First-principles data

Task: estimate the r2SCAN result for Cu at the (213̄1) twin boundary in hcp Ru (replacing the most tightly squeezed ruthenium atom, one solute atom for every 0.93 nm²) (remark: this method missed its lab check).
Answer: energy change on moving the solute from a substitutional site in bulk Ru to the segregation site -0.39 eV

Task: estimate the PBEsol (partly with r2SCAN force constants) + T-matrix and Boltzmann transport result for a substitutional Cr impurity at the Ga site in GaN (gallium(III) nitride) (q = +1, S = 2/2, n_def = 1×10²⁰ cm⁻³, without phonon–carrier scattering, orientational average) (remark: the same calculation in r2SCAN missed its lab check on dopants that give free carriers; the defect's scattering is probably a little low; leaves out scattering by the defect's spin or reorientation; the change in the bonds probably reaches beyond the atoms calculated; from a small supercell, whose images affect the defect strongly).
Answer: loss of lattice thermal conductivity (LTC) at 300 K 21 % and thermal resistivity increment ΔW (300 K) 1.2 m K/kW

Q: What does r2SCAN+rVV10 give for HCl-covered rutile TiO₂(110) (5.2 HCl/nm², initially bare) (A = 1.15 nm² per surface cell) (remark: a rebuilt layer, which a real surface needn't reach; from a provisional projection; sensitive to the slab's thickness)?
A: The mean ICOHP per H–O bond, added H with 1 O neighbours is -8.88 eV and the mean ICOBI per H–O bond, added H with 1 O neighbors is 0.70.

Task: estimate the r2SCAN+rVV10 result for Si0.5Ge0.5(100)-(2×1), with one Cl on each dimer atom, after adsorbing 3.3 O per nm² (1.23 nm² cell) (remark: a rebuilt layer, which a real surface needn't reach; from a provisional projection; one random arrangement of the alloy).
Answer: mean ICOHP per O–Si bond, added O with 2 Si neighbours -8.41 eV and mean ICOBI per O–Si bond, added O with 2 Si neighbors 0.76

Q: What does CCSD(T) with measured sublimation enthalpies and rev-vdW-DF2's formation energy of the solid give for the reaction Ni(acac)2(g) + SiH3CH3(g) → NiSi(s) + 1/2 CH2CCHCCH(g) + 3/2 CH3CCH(g) + 4 CO(g) + 6 H2(g) (acac: acetylacetonate)?
A: The enthalpy change of the reaction at 298 K is 7.56 eV.

Task: estimate the r2SCAN ΔSCF on r2SCAN+rVV10 geometries result for a surface Ti atom (bonded to 5 N, and to F of the adsorbate; 0.1 Å below the adsorbate-free surface's top heavy atom; one of 4 alike) beside intact adsorbed HfF4 on bare TiN(100) (coverage 0.86 per nm²) (remark: its lab check passed, but had no case like this).
Answer: Ti 2p3/2 core-level shift with respect to the substrate line 0.07 eV, initial-state Ti 2p3/2 chemical shift referenced to the substrate signal 0.16 eV and ΔBE_final(Ti 2p3/2) vs. substrate peak -0.09 eV

Task: estimate the optB88-vdW//r2SCAN+rVV10 result for the reaction O-H* + HfCp(NMe2)3 → O-Hf(C5H5)(NMe2)2* + HNMe2 (HfCp(NMe2)3 = (cyclopentadienyl)tris(dimethylamido)hafnium) at a full inhibitor layer of butanoic acid (bound by nPrCOOH + OH* → C4H7O2* + H2O; 5.0 per nm²), less one molecule per cell, on amorphous HfO₂ surface with an OH density of 6.7 nm⁻² (slab cell with a surface area of 1.19 nm²) (remark: not checked against measurements; a surface atom is drawn up, over an unknown barrier; one patch of a glass that a learned potential made).
Answer: reaction energy from the separated reactants to the adsorbed products -0.40 eV and reaction energy from the separated reactants to the separated products -0.32 eV

Task: estimate the r2SCAN result for an O atom (bonded to 1 In and 2 Ga at 1.88 to 2.11 Å) in underdense amorphous InGaZnO₄ of density 5.53 g/cm³ (no defects, quench #3) (remark: such values missed their lab check; a learned potential made the glass).
Answer: C_Q(¹⁷O) 6.09 MHz and quadrupolar asymmetry parameter ηQ 0.21